Simulation summary

compound  space group  case  method  remark  result
bond scission CH3CH2I(a) → CH3CHI(a) + H(a) on Mo(110) with an ethylbenzene adlayer of 1.7 molecules/nm²  -  1.75 nm² cell, PhEt: ethylbenzene  optB88-vdW//rev-vdW-DF2  not checked against measurements; an adsorbed state may be short-lived; the search may have missed a lower arrangement of the layer  ΔE_rxn (species adsorbed separately) 1.80 eV
regular Ga-O bond near the interface of SiO2 on the polar faces of GaN  -  0.0 Å into the GaN from interface 1, the Ga face, (0001), of GaN against SiO2, total charge 0, reaction: Ga-O + H2O → Ga-OH + H-O  RPBE  one path at one site in one model; not checked against measurements  initial-state energy, EIS, with the lone neutral site and H2O in the gas phase as the energy zero -0.71 eV; transition-state energy relative to the isolated neutral site and gas-phase H2O -0.61 eV
Al3YN4  Cm  Pt dopant on an Al site (Pt_Al), atomically ordered alloy, substitution at the 2a Wyckoff site, 4 neighbouring N atoms, average site–N distance 1.95 Å  DFT-HSE06  -  d_min(Pt–N), q = -3 2.07 Å; Pt off-site displacement, q = -3 0.85 Å
the aqueous cleavage of the Sc-N bond of ScF2(H2O)-NHSc(OH)2(H2O) (a cluster model of ScN) by HF with H3O⁺  -  3 further explicit waters, etchant at 1 mol/L, its parts already together, a path on which the metal first binds the new group  ωB97M-V/C-PCM//B3LYP-D4  this method missed its lab check; the metal has fewer neighbors than in many solids, so may react far more easily than its film; the metal may hold too few waters; ωB97M-V's barriers on metals are below measured ones; forms with a further bridge, which can be much lower, were left out  Gibbs free energy barrier at 25 °C (largest rise from the reactants or any preceding minimum) 58.6 kJ/mol; lg(k/s⁻¹) per bond from Eyring theory at 25 °C and c(preassociated etchant) = 1 mol/L 2.5
N_O near the a-HfO2/a-InGaZn4O7 interface  -  1.7 Å into the amorphous HfO2 from interface 2, at a site bonded to 3 Hf, Fermi level at the VBM of amorphous InGaZn4O7, against N2 molecules and O2 molecules  DFT-r2SCAN  one site in one model; includes a wider rearrangement of the stack; not checked against measurements  ΔEf, charge state -1 6.24 eV
polar dissociation of an isolated NbCl5(C2H4) molecule to NbCl4(C2H4)⁺ and Cl⁻ by electron impact  -  -  r²SCAN-D4//ωB97X-D3(BJ)  not checked against measurements  minimum energy thermochemically required for the reaction at 0 K 6.91 eV
IGZO (InGaZnO4)  P2/m  pair made of a vacant Ga site and a Hf dopant on an In site (Va_Ga–Hf_In), ordered cations, on the In site with 6 O neighbours (mean 2.19 Å), spin 0 μB at q = +2 and 1 μB at q = +1, metastable configuration at q = +2 and +1  DD-r²SCAN  the same atoms are lower as another defect; the spin is unsure; may be a broken-symmetry spin state; the carrier changes its orbital on the way; such barriers missed their lab check, and real ones can be far lower  Marcus barrier for hole capture in charge state +1 0.00 eV
monoclinic hafnium oxide  P2_1/c  pair made of a Zr dopant on a Hf site and a Sn dopant on a Hf site (Zr_Hf–Sn_Hf), charge -1, spin 1/2, about C1 symmetry, nucleus: Hf with 7 O at 2.06 to 2.23 Å, 4.0 Å from the atom with the most spin  PBEsol on HSE06 geometries  this charge is never the stable one  N↑ − N↓ in the atom's Voronoi cell 0.009 electrons